Sr8Bi3SbO2 (Amm2) was studied in r²SCAN (remark: doubtful: a reported test of magnetic order or of stability may not show what is said of it), where its ΔH_mix relative to Sr4Bi2O (I4/mmm) and Sr4Sb2O (I4/mmm) equals -1.325 meV/atom.